First-principles data

Within DFT (PBEsol), monoclinic (P21/c) ZrO2 with Y on 3.12% of the cation sites and F on 1.56% of the anion sites (stress-free, one quasi-random Zr31YO63F cell) (remark: not checked against measurements) is found to have an energy relative to the polar Pca21 phase of -49.4 meV per formula unit.
SnNi4Sc in #216 (geometry optimized at the r²SCAN level) was studied in LAK + Boltzmann transport with a constant mean free path (remark: not checked against measurements), where its transverse orbital magnetoresistance Δρ/ρ (averaged over three axes, with field times mean free path at 100 T nm) equals 2.0 %, its transverse orbital magnetoresistance Δρ/ρ (averaged over three axes, with field times mean free path at 1000 T nm) equals 43 %, its longitudinal orbital magnetoresistance Δρ/ρ (averaged over three axes, with field times mean free path at 100 T nm) equals 0.98 % and its longitudinal orbital magnetoresistance Δρ/ρ (averaged over three axes, with field times mean free path at 1000 T nm) equals 16 %.
Within ωB97M-V//ωB97X-D3(BJ), the gas-phase dissociation CF2=CFCH=CH2⁺ → CF2CFCHCH + H⁺ (parent molecule: 1,1,2-trifluoro-1,3-butadiene) (remark: not checked against measurements) is found to have a dissociation energy at 0 K of 9.53 eV.
Within transition-state theory on RPBE//r²SCAN+rVV10, the reaction C2H5* → H* + C2H4(g) (β-hydride elimination; the group's β H atom goes to a surface Ge atom that is two bonds from its site) at the two atoms of one dimer (Ge-C2H5 and Ge-H) on Si(001) 2×1 surface with the first layer replaced by Ge, without co-adsorbates (periodic surface cell, 2.36 nm²) (remark: not checked against measurements; a spin crossing wasn't calculated; a state with two lone dangling bonds may have a lower, spin-polarized form; the products lie above the transition state) is found to have a log10 of the rate constant of crossing the barrier in s⁻¹ (400 °C) of 1.4, a log10 of the rate constant of crossing the barrier in s⁻¹ (600 °C) of 4.2, a log10 of the rate constant of crossing the barrier in s⁻¹ (800 °C) of 5.9 and a log10 of the rate constant of crossing the barrier in s⁻¹ (1000 °C) of 7.2.
Within TASK on r²SCAN geometries, In2O3 (space group Ia-3) with 6.25% of the In atoms replaced by La (1.9×10²¹ cm⁻³) (periodic neutral impurity centers of point group 2, first coordination shell of 6 O, pristine r2SCAN lattice vectors, non-SOC calculation) (remark: not checked against measurements; another form is close in energy, and other methods may prefer it) is found to have a shift of the valence band edge on doping (aligned at the host's cores) of -0.054 eV, a spectral weight kept by the valence band edge of 94 %, a share of the valence band edge on La of 2.1 %, a shift of the conduction band edge on doping (aligned at the host's cores) of 0.240 eV, a spectral weight kept by the conduction band edge of 90 % and a share of the conduction band edge on La of 0.7 %.
Within RPBE//rev-vdW-DF2, the reaction C2H6* → 2 CH3* on Si-terminated MnP-type RhSi(011) (axes b < a < c) is found to have an energy of the transition state relative to the gas-phase reactant of 2.34 eV.
Within r²SCAN+rVV10, polar orthorhombic ZrO2 whose cation sites are 3.12% Ga and 3.12% Sc, with 1.56% of the O sites vacant to compensate (zero pressure, one Zr30GaScO63 SQS) (remark: not checked against measurements) is found to have a mean optical permittivity of 5.00.
The reaction C3H7Cl2Si* + H2 → C3H8Cl2Si + H* at a full inhibitor layer of trichloro(propyl)silane (bound by Si(nPr)Cl3 + H* → SiC3H7Cl2* + HCl; 2.6 per nm²) on amorphous Si3N4 with 4.3 NH2 and 4.3 NH per nm² (1.16 nm² cell, gas at 10 Pa) was studied in transition-state theory on ωB97M-V//r²SCAN+rVV10 (remark: r2SCAN+rVV10 missed its lab check on layers' densities and losses; a higher saddle may lie on the way; its edge-sharing tetrahedra may be unusually reactive; one patch of a glass that a learned potential made; the loss may only thin the layer; the slab has a lower form), where its log10 of the net rate per site in s⁻¹, ignoring competing reactions (150 °C) equals -23.7, its log10 of the net rate per site in s⁻¹, ignoring competing reactions (250 °C) equals -18.7, its log10 of the net rate per site in s⁻¹, ignoring competing reactions (350 °C) equals -15.3 and its log10 of the net rate per site in s⁻¹, ignoring competing reactions (450 °C) equals -12.9.
Within DFT (PBEsol), the band of the symmetric Mo-O stretch of O bonded to Mo and Ru (one mode per cell) at the reacting site after the step MoO2Cl2 → MoO2Cl* + Cl* on bare (0001)-oriented Ru (supercell cross-section 1.0 nm²) (remark: the product may have lower forms) is found to have a mean length of the stretching bonds of 1.782 Å.
Within r²SCAN+rVV10, a C atom (bonded to O, and to 2 Si and Ti of the surface) of intact adsorbed CO on bare C54-phase TiSi2(001) (θ = 0.64 nm⁻²) (remark: the thin slab distorts; the surface is metastable, as it has a lower form) is found to have a bond length C-O of 1.32 Å, a shortest bond length C-Si (to the surface) of 1.90 Å, a longest bond length C-Si (to the surface) of 1.91 Å, a bond length C-Ti (to the surface) of 2.19 Å and a height above the adsorbate-free surface's top heavy atom of 1.1 Å.
Within r2SCAN meta-GGA, Ag at the Σ27 (115)[1-10] symmetric tilt grain boundary in fcc Cu (areal solute density 1.0 atoms/nm²) (remark: this method missed its lab check; may depend on the cell's size) is found to have a segregation energy from its most stable site in bulk Cu (negative if bound) (most stable site) of -0.49 eV.
An O atom (bonded to 1 In, 1 Ga and 1 Zn; 2.14 Å from the defect) at interstitial H (charge +1; as a hydroxyl; nearest metals Ga at 2.4 Å, Zn at 2.5 Å, Ga at 2.7 Å, Ga at 3.4 Å and Zn at 3.5 Å) in amorphous InGaZnO4 of low density (5.24 g/cm³) was studied in r2SCAN meta-GGA (remark: not checked against measurements; a learned potential made the glass; without the cell's charged background, about 0.2 eV higher per unit of positive charge; with the core hole its sign may differ), where its initial-state O 1s binding-energy shift (relative to its element's mean in the defect-free film) equals 0.04 eV and its initial-state O 1s binding-energy shift (relative to the same atom without the defect) equals 0.15 eV.
The reaction HfCp(NMe2)3 → C11H22HfN3* + H* (by C-H scission; HfCp(NMe2)3 = (cyclopentadienyl)tris(dimethylamido)hafnium) at a full inhibitor layer of butanethiol (bound by BuSH → C4H9* + S* + ½ H2; 2.7 per nm²), less one molecule per cell, on bare (110) face of tungsten (simulation cell cross-section 1.48 nm²) was studied in r²SCAN+rVV10 (remark: not checked against measurements; an unconfirmed saddle), where its transition-state energy (relative to the separated reactants) equals -0.91 eV, its activation barrier (from the adsorbed state) equals 0.40 eV and its shift of the transition-state energy by the inhibitor (inhibited less uninhibited surface, each at its best site) equals 2.30 eV.
A vacancy of O next to a vacancy of Si in alpha-quartz SiO2 in P3221 (charge -1, spin 1/2, about C1 symmetry, nucleus: O with 2 Si at 1.67 Å, part of the defect, 2.77 Å from the atom with the most spin) was studied in HSE06 hybrid DFT, where its isotropic ¹⁷O hyperfine coupling a equals 1.13 MHz, its axial ¹⁷O hyperfine coupling b (A∥ = a + 2b) equals -0.23 MHz, its quadrupole coupling eQVzz/h of ¹⁷O equals -8.12 MHz, its field-gradient asymmetry η equals 0.10 and its net spin on the atom (in its Voronoi cell) equals -0.001 electrons.
Within DD-PBE0 on HSE06 geometries, a N_i center in zinc(II) oxide (charge +2, spin 1/2, about Cs symmetry, nucleus: O with 4 Zn at 1.93 to 1.97 Å, 2.71 Å from the atom with the most spin, mean of 2 alike) (remark: this charge is never the stable one; the sign means little, as η is near 1) is found to have a quadrupole coupling eQVzz/h of ¹⁷O of -1.88 MHz.
Within r²SCAN+rVV10 with HSE06 band edges, a Cr_i center in orthorhombic germanium monoselenide (remark: a lower state may be missing; unreliable, as a larger cell changes the relaxation energy greatly) is found to have a relaxation energy (electron capture at charge +2) of 0.26 eV and a mean phonon energy (electron capture at charge +2) of 15 meV.
Within r²SCAN+rVV10//rev-vdW-DF2, CHNH(ads) → HCN(ads) + H(ads) on hexagonal MoSi2(10-11) (Si termination) (remark: not checked against measurements) is found to have a reaction energy (each species adsorbed separately) of -0.07 eV.
A Cl atom (in Cl2MoO2; bonded to Mo, and to Ru of the surface) of reacted MoO2Cl2 (split into Cl2MoO (on Al and Ru) and O (on Al and Ru)) on pristine RuAl(110) (θ = 1.00 nm⁻²) was studied in r²SCAN ΔSCF on r²SCAN+rVV10 geometries (remark: not checked against measurements; other products may be lower), where its core-level Cl 2p3/2 binding-energy shift (relative to Cl bonded to Mo in gaseous MoO2Cl2, after adding the adsorbate-free surface's work function) equals -3.03 eV, its initial-state part of the Cl 2p3/2 shift (relative to Cl bonded to Mo in gaseous MoO2Cl2, after adding the adsorbate-free surface's work function) equals -0.30 eV and its final-state (screening) part of the Cl 2p3/2 shift (relative to Cl bonded to Mo in gaseous MoO2Cl2, after adding the adsorbate-free surface's work function) equals -2.73 eV.
Within r²SCAN on r²SCAN+rVV10 geometries, a surface Al atom (bonded to 3 O, and to N of the adsorbate; 0.3 Å above the adsorbate-free surface's top heavy atom) beside intact adsorbed aniline on bare α-Al2O3(0001) (coverage 0.73 per nm²) is found to have a Bader charge of Al (ground state) of 2.46 e and a Bader charge of Al (with the core hole, counting its charge) of 2.93 e.
the gas-phase electron–ZrI4 collision process yielding the ZrI3⁺ fragment ion, a neutral I atom and 2 free electrons was studied in r²SCAN-D4//ωB97X-D3(BJ) (remark: not checked against measurements; includes a large, rough spin-orbit shift), where its thermochemical threshold energy at 0 K equals 10.75 eV.
Ir(111), with a quarter layer of O in fcc hollows (2×2), after adsorbing 11.8 Cl per nm² (1.02 nm^2 surface supercell) was studied in RPBE//r²SCAN+rVV10 (remark: a rebuilt layer, which a real surface needn't reach; r2SCAN+rVV10 missed its lab check on level shifts; r2SCAN+rVV10's magnetism here may be an artefact), where its work function equals 6.63 eV and its change in work function from the unmodified surface equals 1.20 eV.
A F_O-Mg_Hf pair in baddeleyite-type hafnium dioxide (lowest-energy configuration for each charge state) was studied in HSE06 hybrid DFT (remark: not checked against measurements), where its relaxation volume (charge -1, Fermi level at the valence band top) equals 0.4 Å³, its relaxation volume (charge -1, Fermi level at the conduction band bottom) equals 0.3 Å³, its slope of the formation energy with tensile biaxial strain in the (001) plane (charge -1, Fermi level at the valence band top) equals -9 meV/% and its slope of the formation energy with tensile strain under uniaxial stress along [100] (charge -1, Fermi level at the valence band top) equals -46 meV/%.
Within DD-PBE0 on r²SCAN geometries, an interstitial metal atom, Y, in a-SiN:H with hydrogen concentration of 20 at.% (total charge +3, EF halfway between the band edges, sample mean over cells with the metal at each cell's lowest-energy site) (remark: not checked against measurements; the glass is a bond-switching model) is found to have a solution energy (against a free Y atom) of -4.50 eV.
Within HSE06 (relaxed in HSE06) + transition-state theory with r²SCAN prefactors, oxygen vacancy in amorphous In–Ga–Zn–O (In:Ga:Zn = 1:1:2) (structure 7, 162 atoms per cell) (remark: a learned potential made the glass; not checked against measurements; corrected for the glass's own relaxation) is found to have a log10 of the defect's diffusivity in cm²/s (charge +2, at 100 °C) of -21.1, a log10 of the defect's diffusivity in cm²/s (charge +2, at 200 °C) of -16.8, a log10 of the defect's diffusivity in cm²/s (charge +2, at 300 °C) of -14.2 and a log10 of the defect's diffusivity in cm²/s (charge +2, at 400 °C) of -12.4.
the gas-phase silylation reaction MoOCl4 + SiHCl3 → MoO(SiCl3)Cl3 + HCl was studied in r²SCAN-D4//ωB97X-D3(BJ) (ωB97X-V for some structures) (remark: not checked against measurements), where its activation enthalpy at 298 K (from separated reactants, singlet path) equals 127.3 kJ/mol.
F at the Ir(111)/TiN(111) coincidence interface with N-terminated TiN (one impurity atom per 1.02 nm², near-coincidence match of 16:13 surface cells, in-plane rotation 13.9°, misfit accommodated by straining TiN 0.8% and 0.8%) was studied in r2SCAN meta-GGA (remark: not checked against measurements; an idealized interface, with no sites tried inside the TiN), where its free-surface segregation energy from a substitutional site in bulk Ir (negative if bound) (solute on the TiN fracture surface) equals -5.76 eV.
Within harmonic transition-state theory on rev-vdW-DF2, the reaction Ti(Cp)* + H* → Ti* + CpH* on Si-terminated TiSi(210) (axes b < c < a) (remark: this method missed its lab check on barriers; only an estimate, as no saddle converged) is found to have a log10 of the backward rate constant in s⁻¹ (300 °C, per site at unit coverages) of 8.5.
PdZrGe in #62 (relaxed using the r2SCAN functional, b the shortest axis and c the longest) was studied in LAK (remark: its Fermi surface is small, so slight doping could change this greatly), where its ballistic conductance per area (across the (001) plane) equals 0.0349 ×10¹⁵ S/m², its ballistic conductance per area (across the (100) plane) equals 0.0342 ×10¹⁵ S/m², its ballistic conductance per area (across the (010) plane) equals 0.0491 ×10¹⁵ S/m², its ballistic conductance per area (across the (110) plane) equals 0.0470 ×10¹⁵ S/m², its ballistic conductance per area (across the (101) plane) equals 0.0350 ×10¹⁵ S/m² and its ballistic conductance per area (across the (011) plane) equals 0.0464 ×10¹⁵ S/m².
Within PBEsol on HSE06 geometries, the mean line of the regular O atoms inside the amorphous SiO2 in a stack of a-SiO2/(-201) β-Ga2O3 heterostructure (remark: one small model of the interface) is found to have a standard deviation over atoms of the initial-state O 1s shift of 0.19 eV.
the reaction Al(C2H5)3* → Al(C2H5)2* + C2H5* on Al/Ni-terminated NiAl(110) precovered with 6.4 CO per nm² (cell cross-section 0.94 nm^2) was studied in rev-vdW-DF2 (remark: the saddle has no imaginary mode on a rigid slab), where its Al-C distance in the transition state (breaking bond) equals 2.94 Å, its net Bader charge on the adsorbate in the transition state equals 0.30 e and its zero-point correction to the forward barrier equals 0.05 eV.
Within HSE06 on r²SCAN geometries, an O atom (bonded to 3 In; 3.11 Å from the defect) at an O vacancy holding one H (charge -1; as H on metal; the missing O was bonded to 1 In, 1 Ga and 1 Zn; nearest metals Zn at 1.8 Å, In at 1.8 Å, In at 2.8 Å, In at 2.9 Å and Ga at 3.1 Å) in amorphous In-Ga-Zn-O (In:Ga:Zn = 4:2:3) (remark: such values missed their lab check; a learned potential made the glass; metals trap two of the electrons, and in HSE06 such forms are almost never as stable as charge +1) is found to have a quadrupole coupling C_Q of ¹⁷O of 3.85 MHz.
Within r2SCAN meta-GGA, interstitial W in amorphous Zr41Si11N48 (starting positions at the largest voids, after relaxation, mean over sites) (remark: this method missed its lab check; a learned potential made the glass; single hops understate the barrier to diffusion) is found to have a barrier of the easiest single hop of 1.44 eV and a solution energy at the easiest hop's saddle (against bulk W) of 3.19 eV.